DFT results

Crystal  Space group  Case  Theory  Remark  Result
Cu2Al3  P-3m1, No. 164  Va_Al-C_i associate, vacancy at the 1a Wyckoff position of Al  RPBE + defect scattering theory  not checked against measurements; only metastable, as the same atoms are lower as a pair  direction-averaged residual resistivity per atomic percent in the dilute limit 30.7 μΩ cm per at.%
Al2La  Fd-3m, No. 227  Va_La-C_i associate  LAK + defect scattering theory  not checked against measurements; a host atom left its site as it relaxed  dρ_0/dc (c → 0) 69.5 μΩ cm per at.%
Ni2Si  Pnma  P on Si's site near Si on Ni's site, replacing one 4c Ni atom whose nearest neighbor is Si at 2.32 Å  PBEsol + defect scattering theory  not checked against measurements  direction-averaged residual resistivity per atomic percent in the dilute limit 28.1 μΩ cm per at.%
ZrAl  Cmcm, No. 63  Va_Zr-N_i associate, in a hole beside the vacant site  LAK + defect scattering theory  not checked against measurements; another form has nearly the same energy  direction-averaged residual resistivity per atomic percent in the dilute limit 52.3 μΩ cm per at.%
Ni2Al3  P-3m1, No. 164  point defect F_i, with one Ni atom displaced off-site  LAK + defect scattering theory  not checked against measurements; less reliable, as a host atom has left its site  direction-averaged residual resistivity per atomic percent in the dilute limit 28.6 μΩ cm per at.%
Al3Nb  I4/mmm  interstitial N next to a vacancy of Nb, D022 structure  r2SCAN + defect scattering theory  not checked against measurements; only the initial slope, as a whole at.% may add far less  direction-averaged residual resistivity per atomic percent in the dilute limit 134 μΩ cm per at.%; dilute-limit defect resistivity per at.% for current along a 160 μΩ cm per at.%; c-axis residual resistivity per atomic percent in the dilute limit 83.1 μΩ cm per at.%
Al8Mo3  C2/m, No. 12  Va_Al-C_i associate, vacant Al 4i site, closest neighbor Al (2.65 Å), cell angle β = 101°  RPBE + defect scattering theory  not checked against measurements; only the initial slope, as a whole at.% may add far less; may not be converged with the cell's size  direction-averaged residual resistivity per atomic percent in the dilute limit 1870 μΩ cm per at.%
Rh  Fm-3m, No. 225  Va_Rh-C_i associate  r2SCAN + defect scattering theory  -  dρ_0/dc (c → 0) 4.18 μΩ cm per at.%
OsAl  Pm-3m, No. 221  Va_Os-N_i associate  RPBE + defect scattering theory  not checked against measurements; spin-orbit coupling would change it  dρ_0/dc (c → 0) 10.9 μΩ cm per at.%
Cu3Al  Pmmn, No. 59  Va_Cu-O_i associate, 2b-site Cu vacancy (a shorter than b)  r2SCAN + defect scattering theory  not checked against measurements  direction-averaged residual resistivity per atomic percent in the dilute limit 12.7 μΩ cm per at.%; dilute-limit defect resistivity per at.% for current along a 9.93 μΩ cm per at.%; b-axis residual resistivity per atomic percent in the dilute limit 14.3 μΩ cm per at.%; c-axis residual resistivity per atomic percent in the dilute limit 13.8 μΩ cm per at.%
LaSi2  I41/amd  interstitial N next to a vacancy of Si, in a hole beside the vacant site  LAK + defect scattering theory  not checked against measurements  direction-averaged residual resistivity per atomic percent in the dilute limit 31.4 μΩ cm per at.%
CuAl  C2/m  interstitial N next to a vacancy of Cu, vacancy on the 2a Cu site, cell with β = 125°  r2SCAN + defect scattering theory  not checked against measurements  direction-averaged residual resistivity per atomic percent in the dilute limit 26.1 μΩ cm per at.%; dilute-limit defect resistivity per at.% for current along a 33.3 μΩ cm per at.%; b-axis residual resistivity per atomic percent in the dilute limit 22.6 μΩ cm per at.%; c-axis residual resistivity per atomic percent in the dilute limit 20.9 μΩ cm per at.%
PtAl  P213, No. 198  Va_Al-N_i associate  RPBE + defect scattering theory  not checked against measurements; only the initial slope, as a whole at.% may add far less; spin-orbit coupling would change it; only metastable, as the same atoms are lower as a pair; another form has nearly the same energy  dρ_0/dc (c → 0) 114 μΩ cm per at.%
Al3Ir  P63/mmc, No. 194  Va_Al-O_i associate, vacancy at the 2b Wyckoff position of Al  LAK + defect scattering theory  not checked against measurements; the lattice has imaginary phonons in one or more functionals; may not be converged with the cell's size; less reliable, as a host atom has left its site; may depend on the cell's size  direction-averaged residual resistivity per atomic percent in the dilute limit 40.0 μΩ cm per at.%
PtAl2  Fm-3m, No. 225  O at a vacancy of Pt near Pt on Al's site  r2SCAN + defect scattering theory  not checked against measurements  dρ_0/dc (c → 0) 17.3 μΩ cm per at.%
CoSi2  Fm-3m, No. 225  point defect O_i, with one Co atom displaced off-site  LAK + defect scattering theory  not checked against measurements; less reliable, as a host atom has left its site; another form may be the real one; another form has nearly the same energy  dρ_0/dc (c → 0) 26.1 μΩ cm per at.%